Within HSE06+rVV10 on r²SCAN+rVV10 geometries, one Mg atom on free-standing pristine monolayer 1T-HfSe2 (where it lands, in a periodic sheet of 48 atoms) (remark: the spin state depends on the k-mesh) is found to have an energy of the highest occupied state referenced to the atom-side vacuum level of -4.52 eV and an ε_LUMO relative to E_vac on the atom's side of -4.28 eV.

Within r²SCAN+rVV10, one Hf atom on suspended single-layer 1H-MoS₂ with two vertically aligned S vacancies, one per face (adsorption geometry, 79-atom sheet under periodic boundary conditions) is found to have an energy of the highest occupied state referenced to the atom-side vacuum level of -5.51 eV and an ε_LUMO relative to E_vac on the atom's side of -4.31 eV.

isolated potassium atom on a free-standing hexagonal BN monolayer with a divacancy (adsorption geometry, 70-atom sheet under periodic boundary conditions) was studied in r²SCAN+rVV10, where its energy of the highest occupied state referenced to the atom-side vacuum level equals -4.60 eV and its ε_LUMO relative to E_vac on the atom's side equals -2.80 eV.

single Fe atom on unsupported 1H-phase WS₂ monolayer with one W atom removed (adsorption geometry, 80-atom sheet under periodic boundary conditions) was studied in HSE06+rVV10 on r²SCAN+rVV10 geometries, where its energy of the highest occupied state referenced to the atom-side vacuum level equals -6.18 eV and its ε_LUMO relative to E_vac on the atom's side equals -4.91 eV.

one Ti atom on a free-standing octahedral (1T) ZrS₂ monolayer missing one S atom from its upper face (at its adsorption site for approach from above, sheet supercell of 47 atoms) was studied in HSE06+rVV10 on r²SCAN+rVV10 geometries, where its energy of the highest occupied state referenced to the atom-side vacuum level equals -4.95 eV and its ε_LUMO relative to E_vac on the atom's side equals -4.60 eV.

Within HSE06+rVV10 on r²SCAN+rVV10 geometries, one Ir atom on free-standing monolayer h-BN with a six-atom hole (one ring) (where it lands, in a periodic sheet of 66 atoms) is found to have an energy of the highest occupied state referenced to the atom-side vacuum level of -5.47 eV and an ε_LUMO relative to E_vac on the atom's side of -2.90 eV.

Within r²SCAN+rVV10, Sb on free-standing 1L h-BN with an H-passivated single-ring hexavacancy, one H on each of its 6 edge atoms (adsorption geometry, 72-atom sheet under periodic boundary conditions) is found to have an energy of the highest occupied state referenced to the atom-side vacuum level of -5.77 eV and an ε_LUMO relative to E_vac on the atom's side of -3.13 eV.

Within HSE06+rVV10 on r²SCAN+rVV10 geometries, Ti adatom on free-standing O-doped 1H-MoSe₂ monolayer (one upper-face Se replaced by O) (at its adsorption site for approach from above, sheet supercell of 81 atoms) is found to have an energy of the highest occupied state referenced to the atom-side vacuum level of -4.57 eV and an ε_LUMO relative to E_vac on the atom's side of -3.80 eV.

one W atom on free-standing pristine monolayer InSe (where it lands, in a periodic sheet of 64 atoms) was studied in r²SCAN+rVV10, where its energy of the highest occupied state referenced to the atom-side vacuum level equals -4.69 eV and its ε_LUMO relative to E_vac on the atom's side equals -4.17 eV.

Within HSE06+rVV10 on r²SCAN+rVV10 geometries, single Bi atom on freestanding h-BN monolayer with a 21.8° tilt grain boundary of pentagon-heptagon (5-7) pairs containing B-B bonds (at its adsorption site for approach from above, sheet supercell of 96 atoms) (remark: the cell has a second, opposite boundary) is found to have an energy of the highest occupied state referenced to the atom-side vacuum level of -5.23 eV and an ε_LUMO relative to E_vac on the atom's side of -3.13 eV.

Within r²SCAN+rVV10, Zr on free-standing 1L h-BN with an H-passivated single-ring hexavacancy, one H on each of its 6 edge atoms (adsorption geometry, 72-atom sheet under periodic boundary conditions) is found to have an energy of the highest occupied state referenced to the atom-side vacuum level of -3.39 eV and an ε_LUMO relative to E_vac on the atom's side of -2.18 eV.

Within r²SCAN+rVV10, single Hf adatom on a free-standing pristine 1T-HfS₂ monolayer (adsorption geometry, 48-atom sheet under periodic boundary conditions) is found to have an energy of the highest occupied state referenced to the atom-side vacuum level of -4.87 eV and an ε_LUMO relative to E_vac on the atom's side of -4.60 eV.

Within HSE06+rVV10 on r²SCAN+rVV10 geometries, single In adatom on a free-standing pristine 1T-HfSe₂ monolayer (adsorption geometry, 48-atom sheet under periodic boundary conditions) (remark: the spin state depends on the k-mesh) is found to have an energy of the highest occupied state referenced to the atom-side vacuum level of -4.63 eV and an ε_LUMO relative to E_vac on the atom's side of -4.40 eV.

single K adatom on a free-standing pristine 1T-SnS₂ monolayer (adsorption geometry, 48-atom sheet under periodic boundary conditions) was studied in r²SCAN+rVV10 (remark: the spin state depends on the k-mesh), where its energy of the highest occupied state referenced to the atom-side vacuum level equals -4.05 eV and its ε_LUMO relative to E_vac on the atom's side equals -3.95 eV.

Cs (single atom) / free-standing pristine 1L GaS (adsorption geometry, 64-atom sheet under periodic boundary conditions) was studied in r²SCAN+rVV10 (remark: the spin state depends on the k-mesh), where its energy of the highest occupied state referenced to the atom-side vacuum level equals -2.19 eV and its ε_LUMO relative to E_vac on the atom's side equals -2.09 eV.

Within r²SCAN+rVV10, single Y atom on suspended 1H-MoS₂ monolayer with a 21.8° 5-7 tilt grain boundary having Mo-Mo bonds (adsorption geometry, 120-atom sheet under periodic boundary conditions) (remark: the cell has a second, opposite boundary) is found to have an energy of the highest occupied state referenced to the atom-side vacuum level of -5.05 eV and an ε_LUMO relative to E_vac on the atom's side of -4.79 eV.

Within HSE06+rVV10 on r²SCAN+rVV10 geometries, one Co atom on free-standing monolayer 1H-MoTe2 with two Te vacancies, one in each face and as close as they can be (where it lands, in a periodic sheet of 61 atoms) is found to have an energy of the highest occupied state referenced to the atom-side vacuum level of -5.02 eV and an ε_LUMO relative to E_vac on the atom's side of -3.86 eV.

Within HSE06+rVV10 on r²SCAN+rVV10 geometries, one iridium atom on free-standing monolayer 1H-WSe₂ with a vacancy of one tungsten and three of its selenium neighbours (cut from the upper face) (at its adsorption site for approach from above, sheet supercell of 77 atoms) is found to have an energy of the highest occupied state referenced to the atom-side vacuum level of -5.38 eV and an ε_LUMO relative to E_vac on the atom's side of -4.62 eV.

Within HSE06+rVV10 on r²SCAN+rVV10 geometries, isolated Rh atom on a suspended pristine 1H-MoS₂ monolayer (adsorption geometry, 81-atom sheet under periodic boundary conditions) is found to have an energy of the highest occupied state referenced to the atom-side vacuum level of -5.72 eV and an ε_LUMO relative to E_vac on the atom's side of -4.58 eV.

Within HSE06+rVV10 on r²SCAN+rVV10 geometries, isolated Zr atom on a suspended pristine 1H-WS₂ monolayer (adsorption geometry, 81-atom sheet under periodic boundary conditions) is found to have an energy of the highest occupied state referenced to the atom-side vacuum level of -3.97 eV and an ε_LUMO relative to E_vac on the atom's side of -3.40 eV.

Within r²SCAN+rVV10, one Fe atom on a free-standing octahedral (1T) ZrS₂ monolayer missing one S atom from its upper face (at its adsorption site for approach from above, sheet supercell of 47 atoms) is found to have an energy of the highest occupied state referenced to the atom-side vacuum level of -5.25 eV and an ε_LUMO relative to E_vac on the atom's side of -5.12 eV.

Fe adatom on freestanding h-BN (monolayer) with a four-atom pore, made by removing one N and its three neighbours, with all 6 rim atoms replaced by O (adsorption geometry, 68-atom sheet under periodic boundary conditions) was studied in r²SCAN+rVV10, where its energy of the highest occupied state referenced to the atom-side vacuum level equals -3.47 eV and its ε_LUMO relative to E_vac on the atom's side equals -1.74 eV.

single V atom on freestanding h-BN monolayer with a 21.8° tilt grain boundary of pentagon-heptagon (5-7) pairs containing B-B bonds (at its adsorption site for approach from above, sheet supercell of 96 atoms) was studied in r²SCAN+rVV10 (remark: the cell has a second, opposite boundary), where its energy of the highest occupied state referenced to the atom-side vacuum level equals -3.59 eV and its ε_LUMO relative to E_vac on the atom's side equals -2.38 eV.

Within HSE06+rVV10 on r²SCAN+rVV10 geometries, Mn (single atom) / free-standing pristine 1L GaS (adsorption geometry, 64-atom sheet under periodic boundary conditions) is found to have an energy of the highest occupied state referenced to the atom-side vacuum level of -3.85 eV and an ε_LUMO relative to E_vac on the atom's side of -3.51 eV.

Within r²SCAN+rVV10, single Cd adatom on a free-standing pristine 1T-PtSe₂ monolayer (adsorption geometry, 48-atom sheet under periodic boundary conditions) is found to have an energy of the highest occupied state referenced to the atom-side vacuum level of -5.25 eV and an ε_LUMO relative to E_vac on the atom's side of -4.10 eV.

Within HSE06+rVV10 on r²SCAN+rVV10 geometries, isolated Bi atom on a suspended pristine 1H-MoTe₂ monolayer (adsorption geometry, 63-atom sheet under periodic boundary conditions) is found to have an energy of the highest occupied state referenced to the atom-side vacuum level of -5.07 eV and an ε_LUMO relative to E_vac on the atom's side of -3.74 eV.

isolated Ca atom on substrate-free 1H-WS₂ single layer with two side-by-side through-thickness S divacancies (adsorption geometry, 77-atom sheet under periodic boundary conditions) was studied in HSE06+rVV10 on r²SCAN+rVV10 geometries, where its energy of the highest occupied state referenced to the atom-side vacuum level equals -5.12 eV and its ε_LUMO relative to E_vac on the atom's side equals -3.90 eV.

Within r²SCAN+rVV10, isolated Pb atom on a suspended pristine 1H-WSe₂ monolayer (adsorption geometry, 81-atom sheet under periodic boundary conditions) is found to have an energy of the highest occupied state referenced to the atom-side vacuum level of -4.32 eV and an ε_LUMO relative to E_vac on the atom's side of -3.58 eV.

one In atom on free-standing monolayer h-BN with a four-atom hole (one N and its three neighbours) whose 6 rim atoms each carry one H (where it lands, in a periodic sheet of 74 atoms) was studied in r²SCAN+rVV10, where its energy of the highest occupied state referenced to the atom-side vacuum level equals -3.31 eV and its ε_LUMO relative to E_vac on the atom's side equals -2.38 eV.

Within r²SCAN+rVV10, one Ti atom on free-standing monolayer h-BN with a four-atom hole (one N and its three neighbours) (where it lands, in a periodic sheet of 68 atoms) is found to have an energy of the highest occupied state referenced to the atom-side vacuum level of -5.86 eV and an ε_LUMO relative to E_vac on the atom's side of -4.94 eV.

one Au atom adsorbed on 4% biaxially tensile-strained free-standing pristine monolayer 1H-WSe₂ (adsorption geometry, 81-atom sheet under periodic boundary conditions) was studied in HSE06+rVV10 on r²SCAN+rVV10 geometries, where its energy of the highest occupied state referenced to the atom-side vacuum level equals -5.09 eV and its ε_LUMO relative to E_vac on the atom's side equals -4.26 eV.

one Au atom on free-standing pristine monolayer 1H-MoS2 (where it lands, in a periodic sheet of 81 atoms) was studied in HSE06+rVV10 on r²SCAN+rVV10 geometries, where its energy of the highest occupied state referenced to the atom-side vacuum level equals -5.22 eV and its ε_LUMO relative to E_vac on the atom's side equals -4.34 eV.